## Cs<sub>5</sub>SiBiAs<sub>2</sub> (Pnma)
r²SCAN results
lattice thermal conductivity in its best direction at 300 K by the Boltzmann equation in r2SCAN: 0.29 W/(m K)

## MoHfN (P4/nmm)
Eliashberg theory (on r²SCAN's linear response, with PBEsol's spin-orbit correction) results
product of λ and the phonons' mean square energy in r2SCAN, with any correction for spin-orbit coupling: 459 meV²
logarithmic mean energy of the phonons that couple in r2SCAN, with any correction for spin-orbit coupling: 25.9 meV

## GaNaSb<sub>4</sub> (F222)
a fit to the RPA's screening (on r²SCAN's bands) results
inverse range of the screening: 1.10 Å⁻¹

## Al<sub>3</sub>BeAs<sub>3</sub>Se (Pmn2<sub>1</sub>)
HSEsol results
volume: 21.0 Å³ per atom

## BiAlSiS4 (Ccce)
r²SCAN results
volume: 27.1 Å³ per atom

## Cd2ZnGa3As3S3 (Pmm2)
r²SCAN results
density: 4.94 g/cm³
energy above competing phases: 30 meV/atom
cohesive energy: 3.10 eV/atom

## NbAlSrO<sub>5</sub> (C2/c)
r²SCAN results
energy of formation: -3.22 eV per atom

## BeCr<sub>2</sub>Si<sub>3</sub>(2-1-12) (P3<sub>1</sub>12)
r²SCAN results
surface energy: 1.96 J/m²

## tetragonal yttrium oxyfluoride
r²SCAN+U results
net moment: 0.00 μB per atom

## Bi5Ga2O5F6 (P4/mmm)
r²SCAN results
energy of formation: -1.85 eV per atom

## Mn3Al22C14 (P2/c)
r²SCAN results
remark: the magnetic order is undecided
largest atomic moment: 3.26 μB
magnetisation: 0.22 T
size of the spin polarisation at Fermi level: 37 %
lead of parallel spins over the best other order: 0.0 meV per magnetic atom

## MoSi2 (P6222), temperature: 1600
PET-MAD results
difference between the largest and the smallest expansion along the cell's axes, from 300 K to 1600 K, in dynamics under a universal potential: 4.2 10⁻⁶/K

## Al<sub>8</sub>Ga<sub>8</sub>Cu<sub>7</sub>Co (F-43m)
r²SCAN, from the optical spectrum results
plasma energy of the free electrons: 6.88 eV

## V<sub>2</sub>MgS<sub>4</sub> (Pnnm)
r²SCAN+rVV10 results
energy of formation: -1.28 eV per atom

## Ag<sub>2</sub>BiNi<sub>2</sub>V<sub>2</sub>O<sub>12</sub>As (I4<sub>1</sub>/acd), temperature: 150
Boltzmann equation in r²SCAN+U results
mean width of the phonons, as a share of their frequency, at 150 K by the Boltzmann equation in r2SCAN+U: 2.50 %
share of the lattice thermal conductivity that is tunnelling between modes at 150 K by the Boltzmann equation in r2SCAN+U: 39.00 %

## Bi10Ti12O39 (P3)
r²SCANh results
calculated least direct gap: 2.16 eV
calculated band gap with spin-orbit coupling: 1.86 eV
density: 6.73 g/cm³
energy above competing phases: 81 meV/atom